Q: What does r2SCAN + Boltzmann transport with a constant relaxation time give for orthorhombic MoB (r²SCAN meta-GGA geometry, axes labelled b, a, c from longest to shortest) (remark: this method missed its lab check on Hall coefficients for a constant mean free path)?
A: The ordinary low-field Hall coefficient RH for B ∥ a at 295 K (negative for electrons) is -0.845 ×10⁻¹⁰ m³/C, the ordinary RH at 295 K (H ∥ b, low-field limit, negative if electron-like) is -0.874 ×10⁻¹⁰ m³/C, the 295 K low-field ordinary Hall coefficient (B along c, electrons negative, holes positive) is -1.94 ×10⁻¹⁰ m³/C and the orientationally averaged weak-field ordinary Hall coefficient at 295 K is -1.22 ×10⁻¹⁰ m³/C.

Task: estimate the LAK + Boltzmann transport with a constant relaxation time result for intermetallic YMgCu4 (F-43m) (after r2SCAN structural relaxation) (remark: the same calculation in r2SCAN missed its lab check on Hall coefficients for a constant mean free path).
Answer: ordinary RH (295 K, B → 0) -0.765 ×10⁻¹⁰ m³/C

Task: estimate the PBEsol + Boltzmann transport with a constant relaxation time result for intermetallic LuPtGa (Pnma) (relaxed using the r2SCAN functional, b the shortest axis and c the longest) (remark: the same calculation in r2SCAN missed its lab check on Hall coefficients for a constant mean free path; a component's sign depends on the scattering that is assumed; so anisotropic that a polycrystal's value can lie far from the mean).
Answer: ordinary low-field Hall coefficient RH for B ∥ a at 295 K (negative for electrons) 4.06 ×10⁻¹⁰ m³/C, ordinary RH at 295 K (H ∥ b, low-field limit, negative if electron-like) 2.15 ×10⁻¹⁰ m³/C, 295 K low-field ordinary Hall coefficient (B along c, electrons negative, holes positive) 0.817 ×10⁻¹⁰ m³/C and orientationally averaged weak-field ordinary Hall coefficient at 295 K 2.34 ×10⁻¹⁰ m³/C

Task: estimate the PBEsol + Boltzmann transport with a constant mean free path result for the lanthanum copper germanide La2CuGe6 (Amm2) (relaxed using the r2SCAN functional, b the shortest axis and c the longest) (remark: the same calculation in r2SCAN missed its lab check; so anisotropic that a polycrystal's value can lie far from the mean).
Answer: ordinary low-field Hall coefficient RH for B ∥ a at 295 K (negative for electrons) 7.99 ×10⁻¹⁰ m³/C, ordinary RH at 295 K (H ∥ b, low-field limit, negative if electron-like) 13.4 ×10⁻¹⁰ m³/C, 295 K low-field ordinary Hall coefficient (B along c, electrons negative, holes positive) 6.79 ×10⁻¹⁰ m³/C and orientationally averaged weak-field ordinary Hall coefficient at 295 K 9.39 ×10⁻¹⁰ m³/C